Simulation summary

[transition-state theory on rev-vdW-DF2//r2SCAN+rVV10] a-SiO2 slab with 4.1 surface OH per nm², reaction O-H* + MoOF4 → O-MoF4(OH)*, A = 1.45 nm², P = 10 Pa (remark: this method missed its lab check on sticking probabilities; one patch of a glass that a learned potential made; the slab has a lower form; with estimated vibrations): log k (base 10, k in s⁻¹) for the surface reaction from the adsorbed state at 250 °C = 7.2
[r2SCAN] low-density amorphous InGaZnO4 (5.24 g/cm³), O atom (neighbours Zn at 2.05 Å (which has 4 O), Zn at 2.07 Å (3 O), In at 2.11 Å (5 O), In at 2.18 Å (6 O); 2.71 Å from the defect) at an O vacancy holding two H (charge +1; as two H on metals; the missing O was bonded to 2 Ga and 2 Zn; nearest metals Ga at 1.8 Å, Zn at 2.1 Å, Ga at 2.7 Å, Zn at 3.0 Å and Zn at 3.6 Å) (remark: a learned potential made the glass; the structure isn't a minimum in HSE06; this form is never the stable one in HSE06): isotropic ¹⁷O hyperfine constant a_iso = -14.9 MHz, ¹⁷O hyperfine coupling Axx (smallest-magnitude principal value) = -3.1 MHz, ¹⁷O hyperfine coupling Ayy (intermediate-magnitude principal value) = -3.3 MHz, ¹⁷O hyperfine tensor eigenvalue of greatest magnitude = -38.4 MHz
[RPBE] CH3/(2×2)-O/Ru(0001) with a quarter monolayer of hcp-site O, molecularly adsorbed at 0.99 per nm²: shortest bond from adsorbate C to surface Ru = 2.33 Å
[transition-state theory on RPBE//r2SCAN+rVV10] H-covered Si(001)-2×1 with rebonded SB steps, reaction Si2H6(g) + H* → SiH3* + SiH4(g) (exchange with a surface group; the molecule's Si atom gives one of its own H atoms to the leaving group, and takes the surface's) at a surface Si atom that is rebonded to a step, surface supercell of 4.73 nm² (remark: not checked against measurements): log10 of the gas-surface reaction rate in s⁻¹ per free site at a reactant gas pressure of 1 Torr and 400 °C = -12.2, log10 of the gas-surface reaction rate in s⁻¹ per free site at a reactant gas pressure of 1 Torr and 600 °C = -8.7, log10 of the gas-surface reaction rate in s⁻¹ per free site at a reactant gas pressure of 1 Torr and 800 °C = -6.5, log10 of the gas-surface reaction rate in s⁻¹ per free site at a reactant gas pressure of 1 Torr and 1000 °C = -5.0